{"compound": "monoclinic Bi2Ba2O5", "space_group": "No. 14", "method": "r2SCAN+rVV10", "heat of formation [eV per atom]": -2.2}
{"compound": "orthorhombic Sn3Ca7N2", "space_group": "No. 65", "method": "r²SCAN", "heat of formation [eV per atom]": -1.0}
{"compound": "tetragonal Ag2Sr3O5", "space_group": "No. 119", "method": "HSE06", "heat of formation [eV per atom]": -1.6}
{"compound": "rhombohedral Sb3Te2", "space_group": "No. 166", "method": "r2SCAN+rVV10", "heat of formation [eV per atom]": -0.1}
{"compound": "orthorhombic NiK2P2", "space_group": "No. 63", "method": "HSE06", "heat of formation [eV per atom]": -0.6}
{"compound": "beta-Ga2Se3", "space_group": "Cc", "experiment": "Ga2Se3 (phase not stated): formation enthalpy = -406 kJ/mol (298 K, emf cell)", "method": "r²SCAN", "heat of formation [eV per atom]": -0.7}
{"compound": "CaNiRuB2", "space_group": "C2/c", "method": "r²SCAN", "heat of formation [eV per atom]": -0.4}
{"compound": "tetragonal Mg5Te4S", "space_group": "No. 119", "method": "r2SCAN+rVV10", "heat of formation [eV per atom]": -1.1}
{"compound": "tetragonal Mn2Nd2BaO7", "space_group": "No. 139", "method": "r²SCAN", "heat of formation [eV per atom]": -3.0}
{"compound": "rhombohedral Pb2PoTe", "space_group": "No. 166", "method": "r2SCAN+rVV10", "heat of formation [eV per atom]": -0.4}
{"compound": "rhombohedral ScLa3O6", "space_group": "No. 148", "method": "r²SCAN", "heat of formation [eV per atom]": -3.7}
{"compound": "Co3SnO6", "space_group": "P2/m", "method": "r²SCAN", "heat of formation [eV per atom]": -1.3}
{"compound": "rhombohedral BiYO3", "space_group": "No. 161", "method": "HSE06", "heat of formation [eV per atom]": -2.4}
{"compound": "trigonal La6N5", "space_group": "No. 164", "method": "r2SCAN+rVV10", "heat of formation [eV per atom]": -1.5}
{"compound": "rhombohedral Mg2BaLi2Si2", "space_group": "No. 166", "method": "r2SCAN+rVV10", "heat of formation [eV per atom]": -0.4}
{"compound": "orthorhombic Zn3PtBa4", "space_group": "No. 25", "method": "r²SCAN", "heat of formation [eV per atom]": -0.4}